Computed values

According to r2SCAN+rVV10, BaSrBiInS5 (Cmc2_1, #36) has an atomic volume of 26.1 Å3/atom.
According to DFT (r2SCAN), a (310)-oriented surface of molybdenum mononitride (Pm-3m, #221) has a workfunction of 4.04 eV. As measured, MoN (phase not stated) has a work function of 5.33 eV (capacitor top electrode material).